Computed values

1. Hf2ZrN in Cmmm: PBEsol volume 17.2 Å³ per atom
2. Ti4Al5(110) in I4/mmm, thickness t = 18.3 Å: HISS theoretical band gap 0.00 eV
3. Ni5GeS2 in I4/mmm, isolated sheet, 2 monolayers: HISS theoretical band gap 0.00 eV
4. PdCu2Al in F-43m, (110) surface, 4.2 Å film: TM (remark: doubtful: it includes the strain energy of another functional's geometry) surface energy 1.87 J/m²
5. AgZnInSe3(010) in Cm, thickness t = 8.3 Å: r²SCAN+D3(BJ)-ATM ionization energy 5.80 eV
6. V2WMo2(10-11) in R-3m, thickness t = 3.6 Å: PBEsol+DMFT largest lasting moment of a d shell in the paramagnet 0.409 μB, largest instantaneous moment of a d shell 1.895 μB, mass enhancement of the quasiparticles 1.228
7. TaMo3 in Immm: r2SCAN lattice constant a 4.503 Å, lattice constant b 4.497 Å, lattice constant c 6.368 Å, density 12.07 g/cm³, mean distance to the nearest neighbour 2.755 Å, mean distance from Ta to its 8 nearest neighbours 2.756 Å
8. La2RuIr3 in P63/mmc: r2SCAN density of states within about 0.4 eV of the Fermi level 0.741 states/eV per atom
9. chalcopyrite ZnSnAs2 in I-42d, substitutional Fe on the Zn site (Fe_Zn), substituted fraction x = 1/8: r2SCAN theoretical widest gap near the Fermi level 0.231 eV, theoretical gap between filled and empty levels 0.231 eV; vs expt.: undoped ZnSnAs2 (I-42d): band gap = 0.73 eV
10. CoGe in Pnma, (100) surface, 8.0 Å film: r2SCAN mean distance to the nearest neighbour 2.402 Å, distance between the film's outermost nuclei 7.563 Å, shortest distance between two atoms 2.355 Å
11. CoPtZn2(110) in Fm-3m, thickness t = 10.4 Å: HSE06 density of states within about 0.2 eV of the Fermi level 0.284 states/eV per atom, spin polarisation near the Fermi level -16.08 %, largest spin moment on one atom 1.956 μB
12. Ca2MgSbBi in Cmc2_1: PBEsol (remark: doubtful: the gap is so narrow that the bands may be crossed or inverted) theoretical smallest direct gap 0.421 eV